Simulation summary

According to WC, trigonal Sr₂In₆Ga (space group P-3m1) (remark: doubtful) has a N(E) within ~0.2 eV of EF of 0.416 states/eV per atom.